Relaxed structures from a DFT study of a neutral N atom on Si's site in H-covered Si(001)-2×1, strained by +1.5% in its plane

They can include metastable forms and reference structures, such as a clean host or a free molecule. Learned potentials proposed many of the starting structures, and made any amorphous part.

A slab (H48NSi223, net moment 1 μB), relaxed in r2SCAN+rVV10 with the first 64 atoms held:
272
Lattice="15.6054 0 0 0 15.6054 0 0 0 32.5" pbc="T T F"
H 1.144 1.951 6
H 2.758 1.951 6
H 5.045 1.951 6
H 6.659 1.951 6
H 8.946 1.951 6
H 10.56 1.951 6
H 12.848 1.951 6
H 14.462 1.951 6
H 1.144 5.852 6
H 2.758 5.852 6
H 5.045 5.852 6
H 6.659 5.852 6
H 8.946 5.852 6
H 10.56 5.852 6
H 12.848 5.852 6
H 14.462 5.852 6
H 1.144 9.753 6
H 2.758 9.753 6
H 5.045 9.753 6
H 6.659 9.753 6
H 8.946 9.753 6
H 10.56 9.753 6
H 12.848 9.753 6
H 14.462 9.753 6
H 1.144 13.655 6
H 2.758 13.655 6
H 5.045 13.655 6
H 6.659 13.655 6
H 8.946 13.655 6
H 10.56 13.655 6
H 12.848 13.655 6
H 14.462 13.655 6
Si 0 1.951 6.955
Si 3.901 1.951 6.955
Si 7.803 1.951 6.955
Si 11.704 1.951 6.955
Si 0 5.852 6.955
Si 3.901 5.852 6.955
Si 7.803 5.852 6.955
Si 11.704 5.852 6.955
Si 0 9.753 6.955
Si 3.901 9.753 6.955
Si 7.803 9.753 6.955
Si 11.704 9.753 6.955
Si 0 13.655 6.955
Si 3.901 13.655 6.955
Si 7.803 13.655 6.955
Si 11.704 13.655 6.955
Si 0 0 8.3
Si 3.901 0 8.3
Si 7.803 0 8.3
Si 11.704 0 8.3
Si 0 3.901 8.3
Si 3.901 3.901 8.3
Si 7.803 3.901 8.3
Si 11.704 3.901 8.3
Si 0 7.803 8.3
Si 3.901 7.803 8.3
Si 7.803 7.803 8.3
Si 11.704 7.803 8.3
Si 0 11.704 8.3
Si 3.901 11.704 8.3
Si 7.803 11.704 8.3
Si 11.704 11.704 8.3
Si 5.853 -0.001 9.646
Si 9.753 -0.001 9.638
Si 1.951 3.9 9.639
Si 5.853 3.901 9.646
Si 9.753 3.901 9.638
Si 13.654 3.9 9.646
Si 1.951 7.804 9.639
Si 5.853 7.803 9.646
Si 9.753 7.803 9.638
Si 13.654 7.804 9.646
Si 1.951 11.706 9.64
Si 5.853 11.705 9.646
Si 9.753 11.705 9.638
Si 13.653 11.708 9.647
Si 1.951 15.604 9.64
Si 13.653 15.602 9.647
Si 1.952 1.949 10.979
Si 5.855 1.949 10.991
Si 9.753 1.95 10.977
Si 13.653 1.946 10.99
Si 1.951 5.852 10.978
Si 5.854 5.852 10.99
Si 9.753 5.852 10.976
Si 13.652 5.852 10.99
Si 1.952 9.755 10.979
Si 5.855 9.755 10.991
Si 9.753 9.754 10.977
Si 13.653 9.758 10.99
Si 1.953 13.655 10.984
Si 5.855 13.655 10.995
Si 9.75 13.655 10.978
Si 13.647 13.655 11.003
Si 0.006 1.945 12.325
Si 3.898 1.949 12.327
Si 7.813 1.949 12.329
Si 11.694 1.947 12.327
Si 0.006 5.852 12.325
Si 3.896 5.852 12.326
Si 7.812 5.852 12.327
Si 11.693 5.852 12.328
Si 0.006 9.759 12.325
Si 3.898 9.756 12.327
Si 7.813 9.755 12.329
Si 11.694 9.757 12.327
Si 0.007 13.655 12.332
Si 3.9 13.655 12.335
Si 7.814 13.655 12.335
Si 11.68 13.655 12.341
Si 0.011 -0.001 13.677
Si 3.901 0.003 13.678
Si 7.82 0.001 13.678
Si 11.677 0.005 13.683
Si 0.006 3.897 13.662
Si 3.894 3.9 13.667
Si 7.817 3.9 13.67
Si 11.69 3.898 13.667
Si 0.006 7.807 13.662
Si 3.894 7.804 13.667
Si 7.817 7.803 13.67
Si 11.689 7.807 13.667
Si 0.012 11.705 13.677
Si 3.901 11.702 13.678
Si 7.82 11.702 13.678
Si 11.677 11.699 13.683
Si 1.959 -0.001 15.04
Si 5.865 0.004 15.001
Si 1.947 3.895 15.022
Si 5.857 3.902 14.987
Si 9.755 3.899 15.04
Si 13.65 3.898 14.983
Si 1.947 7.809 15.022
Si 5.857 7.802 14.987
Si 9.755 7.805 15.04
Si 13.65 7.806 14.983
Si 1.959 11.705 15.04
Si 5.865 11.7 15.001
Si 13.646 11.709 14.987
Si 13.646 15.601 14.986
Si 9.742 0.015 15.071
Si 9.742 11.689 15.071
Si 13.638 1.945 16.313
Si 5.864 1.96 16.333
Si 5.855 5.852 16.316
Si 13.647 5.852 16.31
Si 5.864 9.744 16.333
Si 13.638 9.759 16.313
Si 5.874 13.655 16.329
Si 13.658 13.655 16.326
Si 1.953 1.953 16.387
Si 9.73 1.978 16.436
Si 1.934 5.852 16.356
Si 9.766 5.852 16.383
Si 9.73 9.726 16.436
Si 1.953 9.751 16.387
Si 1.973 13.655 16.398
Si 9.765 13.655 16.409
Si 15.556 1.935 17.673
Si 3.948 1.951 17.694
Si 11.737 1.958 17.715
Si 3.914 5.852 17.653
Si 7.783 5.852 17.683
Si 11.744 5.852 17.702
Si 15.561 5.852 17.676
Si 11.737 9.746 17.715
Si 3.948 9.753 17.694
Si 15.556 9.769 17.673
Si 3.969 13.655 17.711
Si 7.782 13.655 17.716
Si 11.755 13.655 17.72
Si 15.583 13.655 17.691
Si 7.736 2.007 17.774
Si 7.736 9.697 17.774
Si 3.987 0.01 19.045
Si 3.937 3.919 19.008
Si 15.519 3.884 18.995
Si 3.937 7.785 19.008
Si 15.519 7.82 18.995
Si 3.987 11.694 19.045
Si 15.575 11.708 19.032
Si 15.575 15.601 19.032
Si 7.775 0.014 19.052
Si 11.777 0.007 19.061
Si 11.743 3.91 19.058
Si 7.7 4.002 19.134
Si 7.7 7.702 19.134
Si 11.743 7.794 19.058
Si 7.775 11.69 19.052
Si 11.777 11.697 19.061
Si 1.917 3.876 20.191
Si 1.917 7.828 20.191
Si 9.775 0.012 20.295
Si 9.748 3.929 20.314
Si 9.748 7.775 20.314
Si 1.977 11.71 20.261
Si 9.775 11.692 20.295
Si 1.977 15.6 20.261
Si 13.693 0.002 20.499
Si 5.892 0.071 20.494
Si 13.66 3.903 20.488
Si 13.66 7.801 20.488
Si 5.892 11.633 20.494
Si 13.693 11.702 20.498
Si 5.726 4.237 20.56
Si 5.726 7.467 20.56
Si 1.907 5.852 21.417
N 5.36 5.852 21.384
Si 1.997 1.952 21.54
Si 1.997 9.752 21.54
Si 9.792 1.969 21.599
Si 9.792 9.735 21.599
Si 1.983 13.655 21.573
Si 9.778 13.655 21.583
Si 9.822 5.852 21.653
Si 13.72 1.959 21.88
Si 5.904 2.112 21.857
Si 13.703 5.852 21.874
Si 5.904 9.592 21.857
Si 13.72 9.746 21.88
Si 5.886 13.655 21.86
Si 13.691 13.655 21.884
Si 3.944 5.852 22.556
Si 3.847 1.942 23.02
Si 0.197 5.852 23.015
Si 3.847 9.762 23.02
Si 11.644 1.945 23.076
Si 0.212 1.975 23.077
Si 7.972 1.994 23.101
Si 11.668 5.852 23.124
Si 0.212 9.729 23.077
Si 7.972 9.71 23.101
Si 11.644 9.76 23.076
Si 0.168 13.655 23.086
Si 3.82 13.655 23.063
Si 7.949 13.655 23.076
Si 11.608 13.655 23.08
Si 8.147 5.852 23.286
Si 3.378 4.014 24.011
Si 3.377 7.69 24.011
Si 0.953 3.955 24.189
Si 0.953 7.749 24.189
Si 0.808 0.012 24.269
Si 3.218 0.012 24.255
Si 8.565 0.009 24.264
Si 10.982 0.003 24.27
Si 11.092 3.877 24.319
Si 11.093 7.828 24.319
Si 0.808 11.692 24.269
Si 3.218 11.692 24.255
Si 8.565 11.695 24.264
Si 10.982 11.702 24.27
Si 8.686 3.858 24.395
Si 8.686 7.846 24.395
H 3.969 4.174 25.374
H 3.969 7.53 25.375
H 3.751 0.024 25.649
H 0.568 3.981 25.632
H 0.568 7.723 25.632
H 3.751 11.68 25.65
H 0.304 0.021 25.675
H 8.057 0.007 25.668
H 11.488 0.002 25.676
H 11.667 3.851 25.698
H 11.667 7.853 25.698
H 0.304 11.683 25.674
H 8.057 11.697 25.668
H 11.488 11.702 25.676
H 8.187 3.812 25.8
H 8.188 7.892 25.801

A slab (H48NSi223, net moment 1 μB), relaxed in r2SCAN+rVV10 with the first 64 atoms held:
272
Lattice="15.6054 0 0 0 15.6054 0 0 0 32.5" pbc="T T F"
H 1.144 1.951 6
H 2.758 1.951 6
H 5.045 1.951 6
H 6.659 1.951 6
H 8.946 1.951 6
H 10.56 1.951 6
H 12.848 1.951 6
H 14.462 1.951 6
H 1.144 5.852 6
H 2.758 5.852 6
H 5.045 5.852 6
H 6.659 5.852 6
H 8.946 5.852 6
H 10.56 5.852 6
H 12.848 5.852 6
H 14.462 5.852 6
H 1.144 9.753 6
H 2.758 9.753 6
H 5.045 9.753 6
H 6.659 9.753 6
H 8.946 9.753 6
H 10.56 9.753 6
H 12.848 9.753 6
H 14.462 9.753 6
H 1.144 13.655 6
H 2.758 13.655 6
H 5.045 13.655 6
H 6.659 13.655 6
H 8.946 13.655 6
H 10.56 13.655 6
H 12.848 13.655 6
H 14.462 13.655 6
Si 0 1.951 6.955
Si 3.901 1.951 6.955
Si 7.803 1.951 6.955
Si 11.704 1.951 6.955
Si 0 5.852 6.955
Si 3.901 5.852 6.955
Si 7.803 5.852 6.955
Si 11.704 5.852 6.955
Si 0 9.753 6.955
Si 3.901 9.753 6.955
Si 7.803 9.753 6.955
Si 11.704 9.753 6.955
Si 0 13.655 6.955
Si 3.901 13.655 6.955
Si 7.803 13.655 6.955
Si 11.704 13.655 6.955
Si 0 0 8.3
Si 3.901 0 8.3
Si 7.803 0 8.3
Si 11.704 0 8.3
Si 0 3.901 8.3
Si 3.901 3.901 8.3
Si 7.803 3.901 8.3
Si 11.704 3.901 8.3
Si 0 7.803 8.3
Si 3.901 7.803 8.3
Si 7.803 7.803 8.3
Si 11.704 7.803 8.3
Si 0 11.704 8.3
Si 3.901 11.704 8.3
Si 7.803 11.704 8.3
Si 11.704 11.704 8.3
Si 5.853 -0.001 9.645
Si 9.753 -0.001 9.639
Si 13.654 -0.001 9.645
Si 1.951 3.901 9.64
Si 5.852 3.901 9.645
Si 9.753 3.901 9.638
Si 13.654 3.901 9.645
Si 1.951 7.803 9.64
Si 5.852 7.803 9.645
Si 9.753 7.803 9.638
Si 13.654 7.803 9.645
Si 1.951 11.708 9.643
Si 5.853 11.705 9.645
Si 9.753 11.705 9.639
Si 13.654 11.705 9.645
Si 1.951 15.601 9.643
Si 1.951 1.948 10.98
Si 5.854 1.95 10.989
Si 13.653 1.95 10.989
Si 9.753 1.95 10.978
Si 1.951 5.852 10.981
Si 5.853 5.852 10.989
Si 9.753 5.852 10.977
Si 13.654 5.852 10.989
Si 1.951 9.756 10.98
Si 5.854 9.754 10.989
Si 9.753 9.754 10.978
Si 13.653 9.754 10.989
Si 1.951 13.655 10.996
Si 5.855 13.655 10.992
Si 9.753 13.655 10.983
Si 13.652 13.655 10.992
Si 0.004 1.948 12.326
Si 3.897 1.949 12.326
Si 7.811 1.95 12.327
Si 11.696 1.951 12.327
Si 0.004 5.852 12.328
Si 3.897 5.852 12.328
Si 7.81 5.852 12.326
Si 11.696 5.852 12.326
Si 0.004 9.755 12.326
Si 3.897 9.756 12.326
Si 7.811 9.753 12.327
Si 11.696 9.754 12.327
Si 3.906 13.655 12.34
Si 7.81 13.654 12.333
Si 11.696 13.655 12.333
Si 15.601 13.654 12.34
Si 3.904 0.006 13.68
Si 7.815 0.003 13.675
Si 11.691 0.003 13.675
Si 15.603 0.005 13.68
Si 0.007 3.898 13.668
Si 3.895 3.899 13.668
Si 7.815 3.901 13.669
Si 11.692 3.902 13.669
Si 0.006 7.805 13.668
Si 3.895 7.806 13.668
Si 7.814 7.802 13.669
Si 11.692 7.803 13.669
Si 3.904 11.699 13.68
Si 7.816 11.701 13.675
Si 11.691 11.701 13.675
Si 15.603 11.698 13.68
Si 5.867 0.013 15.011
Si 9.753 0.003 15.043
Si 13.64 0.014 15.011
Si 1.951 3.898 15.025
Si 5.856 3.899 14.99
Si 9.753 3.903 15.036
Si 13.651 3.9 14.99
Si 1.951 7.806 15.025
Si 5.856 7.804 14.99
Si 9.753 7.801 15.036
Si 13.651 7.805 14.99
Si 1.951 11.707 15.026
Si 5.867 11.69 15.011
Si 9.753 11.701 15.043
Si 13.64 11.691 15.011
Si 1.951 15.602 15.026
Si 5.849 5.852 16.314
Si 13.658 5.852 16.314
Si 5.859 13.655 16.327
Si 13.648 13.655 16.327
Si 1.951 1.945 16.372
Si 5.876 1.971 16.355
Si 9.753 1.957 16.396
Si 13.631 1.971 16.355
Si 1.951 5.852 16.369
Si 9.753 5.852 16.388
Si 5.876 9.733 16.355
Si 9.753 9.747 16.396
Si 13.631 9.733 16.355
Si 1.951 9.76 16.372
Si 1.951 13.655 16.38
Si 9.753 13.655 16.391
Si 3.931 1.946 17.686
Si 15.576 1.946 17.686
Si 7.805 1.985 17.746
Si 11.702 1.984 17.746
Si 3.93 5.852 17.68
Si 7.761 5.852 17.689
Si 11.746 5.852 17.689
Si 15.577 5.852 17.68
Si 7.805 9.72 17.746
Si 11.702 9.719 17.746
Si 3.931 9.758 17.686
Si 15.576 9.758 17.686
Si 3.936 13.654 17.69
Si 7.773 13.655 17.704
Si 11.734 13.654 17.704
Si 15.571 13.655 17.69
Si 7.76 0.006 19.046
Si 11.747 0.005 19.046
Si 3.935 3.898 19.014
Si 15.572 3.898 19.014
Si 3.935 7.806 19.014
Si 15.572 7.807 19.014
Si 3.949 11.706 19.032
Si 7.76 11.699 19.046
Si 11.747 11.698 19.046
Si 15.558 11.706 19.032
Si 3.949 15.603 19.032
Si 15.558 15.604 19.032
Si 7.794 3.961 19.099
Si 11.712 3.961 19.099
Si 7.795 7.743 19.1
Si 11.712 7.743 19.099
Si 9.753 0.029 20.282
Si 1.95 3.904 20.268
Si 1.951 7.801 20.268
Si 1.951 11.706 20.269
Si 9.753 11.674 20.282
Si 1.951 15.604 20.269
Si 5.831 3.894 20.44
Si 13.675 3.894 20.44
Si 9.753 4.153 20.437
Si 9.754 7.551 20.437
Si 5.832 7.81 20.44
Si 13.676 7.81 20.44
Si 5.848 -0.001 20.477
Si 13.659 -0.001 20.477
Si 5.848 11.706 20.477
Si 13.659 11.705 20.477
Si 9.753 2.037 21.547
N 9.753 5.854 21.451
Si 9.754 9.667 21.547
Si 1.951 1.951 21.566
Si 1.951 5.852 21.574
Si 1.951 9.753 21.567
Si 1.951 13.655 21.573
Si 9.753 13.655 21.574
Si 5.844 1.957 21.844
Si 13.663 1.956 21.844
Si 5.906 5.852 21.766
Si 13.601 5.852 21.766
Si 5.844 9.748 21.845
Si 13.663 9.748 21.845
Si 5.852 13.655 21.865
Si 13.654 13.655 21.865
Si 8.184 5.852 22.637
Si 11.323 5.853 22.637
Si 7.921 1.954 23.033
Si 11.585 1.954 23.032
Si 7.921 9.75 23.033
Si 11.586 9.75 23.033
Si 0.124 1.954 23.062
Si 3.778 1.954 23.062
Si 0.077 5.852 23.052
Si 3.824 5.852 23.052
Si 0.124 9.75 23.062
Si 3.778 9.751 23.062
Si 0.123 13.655 23.069
Si 3.778 13.655 23.069
Si 7.927 13.655 23.07
Si 11.58 13.655 23.07
Si 8.568 3.983 24.036
Si 10.939 3.983 24.036
Si 8.568 7.722 24.036
Si 10.939 7.722 24.037
Si 8.549 0.015 24.249
Si 10.958 0.015 24.249
Si 0.741 3.913 24.249
Si 3.16 3.913 24.249
Si 0.741 7.791 24.249
Si 3.16 7.792 24.249
Si 8.549 11.689 24.249
Si 10.958 11.69 24.249
Si 0.744 0.003 24.262
Si 3.157 0.004 24.262
Si 0.744 11.701 24.263
Si 3.157 11.701 24.262
H 7.971 4.293 25.37
H 11.537 4.295 25.368
H 7.969 7.41 25.369
H 11.536 7.411 25.37
H 0.229 0.007 25.664
H 3.672 0.007 25.664
H 8.032 0.032 25.65
H 11.475 0.032 25.65
H 0.238 3.906 25.655
H 3.662 3.907 25.656
H 0.239 7.797 25.656
H 3.663 7.798 25.656
H 0.229 11.697 25.664
H 3.673 11.697 25.664
H 8.032 11.672 25.651
H 11.474 11.673 25.651

A slab (H48NSi223, net moment 1 μB), relaxed in r2SCAN+rVV10 with the first 64 atoms held:
272
Lattice="15.6054 0 0 0 15.6054 0 0 0 32.5" pbc="T T F"
H 1.144 1.951 6
H 2.758 1.951 6
H 5.045 1.951 6
H 6.659 1.951 6
H 8.946 1.951 6
H 10.56 1.951 6
H 12.848 1.951 6
H 14.462 1.951 6
H 1.144 5.852 6
H 2.758 5.852 6
H 5.045 5.852 6
H 6.659 5.852 6
H 8.946 5.852 6
H 10.56 5.852 6
H 12.848 5.852 6
H 14.462 5.852 6
H 1.144 9.753 6
H 2.758 9.753 6
H 5.045 9.753 6
H 6.659 9.753 6
H 8.946 9.753 6
H 10.56 9.753 6
H 12.848 9.753 6
H 14.462 9.753 6
H 1.144 13.655 6
H 2.758 13.655 6
H 5.045 13.655 6
H 6.659 13.655 6
H 8.946 13.655 6
H 10.56 13.655 6
H 12.848 13.655 6
H 14.462 13.655 6
Si 0 1.951 6.955
Si 3.901 1.951 6.955
Si 7.803 1.951 6.955
Si 11.704 1.951 6.955
Si 0 5.852 6.955
Si 3.901 5.852 6.955
Si 7.803 5.852 6.955
Si 11.704 5.852 6.955
Si 0 9.753 6.955
Si 3.901 9.753 6.955
Si 7.803 9.753 6.955
Si 11.704 9.753 6.955
Si 0 13.655 6.955
Si 3.901 13.655 6.955
Si 7.803 13.655 6.955
Si 11.704 13.655 6.955
Si 0 0 8.3
Si 3.901 0 8.3
Si 7.803 0 8.3
Si 11.704 0 8.3
Si 0 3.901 8.3
Si 3.901 3.901 8.3
Si 7.803 3.901 8.3
Si 11.704 3.901 8.3
Si 0 7.803 8.3
Si 3.901 7.803 8.3
Si 7.803 7.803 8.3
Si 11.704 7.803 8.3
Si 0 11.704 8.3
Si 3.901 11.704 8.3
Si 7.803 11.704 8.3
Si 11.704 11.704 8.3
Si 5.852 -0.001 9.645
Si 9.752 -0.001 9.639
Si 13.654 -0.001 9.646
Si 1.952 3.9 9.64
Si 5.852 3.901 9.645
Si 9.753 3.901 9.638
Si 13.654 3.901 9.645
Si 1.952 7.804 9.64
Si 5.852 7.803 9.645
Si 9.753 7.803 9.638
Si 13.654 7.803 9.645
Si 1.952 11.709 9.642
Si 5.852 11.705 9.645
Si 9.752 11.705 9.639
Si 13.654 11.705 9.646
Si 1.952 15.601 9.642
Si 1.953 1.946 10.979
Si 5.852 1.949 10.989
Si 9.751 1.949 10.978
Si 13.653 1.949 10.99
Si 1.954 5.852 10.979
Si 5.852 5.852 10.989
Si 9.752 5.852 10.977
Si 13.654 5.852 10.989
Si 1.953 9.758 10.979
Si 5.852 9.755 10.989
Si 9.751 9.755 10.978
Si 13.653 9.755 10.99
Si 1.958 13.655 10.994
Si 5.854 13.655 10.992
Si 9.75 13.655 10.983
Si 13.652 13.655 10.995
Si 0.008 1.946 12.323
Si 3.897 1.947 12.328
Si 7.808 1.95 12.328
Si 11.693 1.949 12.326
Si 0.008 5.852 12.324
Si 3.898 5.852 12.329
Si 7.808 5.852 12.326
Si 11.695 5.852 12.325
Si 0.008 9.758 12.323
Si 3.897 9.758 12.328
Si 7.808 9.754 12.328
Si 11.693 9.756 12.326
Si 0.005 13.654 12.333
Si 3.91 13.655 12.347
Si 7.806 13.654 12.335
Si 11.691 13.655 12.333
Si 0.007 0.001 13.676
Si 3.907 0.007 13.689
Si 7.809 0.003 13.677
Si 11.685 0.002 13.676
Si 0.014 3.897 13.661
Si 3.894 3.897 13.668
Si 7.811 3.901 13.669
Si 11.69 3.9 13.666
Si 0.014 7.807 13.661
Si 3.894 7.808 13.668
Si 7.811 7.803 13.669
Si 11.69 7.804 13.666
Si 0.007 11.703 13.675
Si 3.907 11.698 13.689
Si 7.809 11.701 13.677
Si 11.685 11.703 13.676
Si 5.869 0.018 15.027
Si 9.744 0.004 15.046
Si 13.645 0.002 14.995
Si 1.952 3.898 15.028
Si 5.852 3.899 14.993
Si 9.749 3.902 15.034
Si 13.657 3.896 14.974
Si 1.952 7.805 15.028
Si 5.852 7.805 14.993
Si 9.749 7.802 15.034
Si 13.657 7.808 14.974
Si 1.954 11.706 15.034
Si 5.869 11.686 15.027
Si 9.744 11.7 15.046
Si 13.645 11.702 14.995
Si 1.954 15.604 15.034
Si 13.645 1.957 16.324
Si 5.838 5.852 16.314
Si 13.667 5.852 16.289
Si 13.645 9.747 16.324
Si 5.856 13.655 16.34
Si 13.642 13.655 16.328
Si 1.957 1.948 16.381
Si 5.879 1.98 16.373
Si 9.745 1.959 16.398
Si 1.953 5.852 16.375
Si 9.75 5.852 16.384
Si 5.879 9.724 16.373
Si 9.745 9.745 16.398
Si 1.957 9.756 16.381
Si 1.947 13.655 16.388
Si 9.742 13.655 16.394
Si 15.572 1.943 17.68
Si 3.934 1.958 17.708
Si 11.723 1.957 17.701
Si 3.928 5.852 17.696
Si 7.748 5.852 17.683
Si 11.76 5.852 17.658
Si 15.573 5.852 17.674
Si 3.934 9.746 17.708
Si 11.723 9.747 17.701
Si 15.572 9.762 17.68
Si 3.93 13.655 17.702
Si 7.767 13.655 17.722
Si 11.722 13.654 17.704
Si 15.563 13.655 17.695
Si 7.805 2.004 17.775
Si 7.804 9.7 17.775
Si 3.94 0.001 19.043
Si 11.738 0.007 19.039
Si 15.546 0 19.035
Si 3.943 3.909 19.048
Si 11.749 3.925 19.023
Si 15.565 3.894 19.005
Si 3.943 7.795 19.048
Si 11.749 7.779 19.023
Si 15.565 7.811 19.005
Si 3.94 11.703 19.043
Si 11.738 11.697 19.039
Si 15.546 11.704 19.035
Si 7.749 0.014 19.061
Si 7.799 3.998 19.133
Si 7.799 7.707 19.133
Si 7.749 11.69 19.061
Si 1.937 0.001 20.276
Si 9.748 0.068 20.287
Si 1.932 3.904 20.272
Si 1.932 7.8 20.272
Si 9.748 11.636 20.287
Si 1.937 11.703 20.276
Si 13.666 3.899 20.431
Si 9.836 4.243 20.364
Si 9.836 7.461 20.364
Si 13.667 7.805 20.431
Si 5.834 0.005 20.493
Si 13.64 0.002 20.476
Si 5.835 3.92 20.504
Si 5.836 7.784 20.504
Si 5.834 11.699 20.494
Si 13.64 11.702 20.476
N 10.13 5.852 21.183
Si 1.924 1.954 21.574
Si 9.742 2.11 21.551
Si 1.842 5.852 21.573
Si 9.742 9.595 21.551
Si 1.924 9.75 21.575
Si 1.935 13.655 21.576
Si 9.748 13.655 21.569
Si 13.631 1.964 21.839
Si 13.577 5.852 21.778
Si 13.631 9.74 21.839
Si 5.819 1.96 21.872
Si 5.729 5.852 21.897
Si 5.819 9.744 21.872
Si 5.835 13.655 21.874
Si 13.638 13.655 21.86
Si 11.287 5.852 22.564
Si 7.906 1.965 23.039
Si 11.559 1.976 23.049
Si 7.906 9.739 23.039
Si 11.559 9.728 23.049
Si 0.085 1.949 23.058
Si 3.741 1.961 23.082
Si 0.006 5.852 23.069
Si 3.656 5.852 23.067
Si 3.741 9.743 23.082
Si 0.085 9.755 23.058
Si 0.102 13.655 23.066
Si 3.758 13.655 23.079
Si 7.918 13.655 23.064
Si 11.57 13.655 23.072
Si 7.535 5.852 23.376
Si 10.868 4.019 24.015
Si 10.868 7.685 24.015
Si 8.538 0.015 24.238
Si 10.945 0.02 24.25
Si 8.538 11.689 24.238
Si 10.945 11.684 24.25
Si 0.713 0.003 24.263
Si 3.126 0.003 24.271
Si 0.666 3.902 24.261
Si 3.079 3.905 24.277
Si 8.486 3.899 24.256
Si 0.666 7.802 24.262
Si 3.079 7.799 24.277
Si 8.486 7.804 24.256
Si 0.713 11.701 24.262
Si 3.126 11.701 24.271
H 11.521 4.388 25.307
H 11.521 7.316 25.308
H 8.015 0.041 25.637
H 8.015 11.663 25.637
H 0.192 0.003 25.662
H 3.636 0.005 25.675
H 11.456 0.033 25.653
H 8.156 3.804 25.711
H 0.142 3.886 25.66
H 3.59 3.922 25.68
H 0.142 7.818 25.66
H 3.59 7.782 25.68
H 8.155 7.899 25.711
H 0.192 11.701 25.662
H 3.636 11.699 25.675
H 11.456 11.671 25.653
